Calculated properties

formula; space group; theory; result
Ag4Zn3; I4/mmm; r2SCAN; "shear modulus 29 GPa; Young's modulus 80 GPa"
AgBi5Nb4O18; Pmc2_1; HSE06; net moment 0.0 μB per atom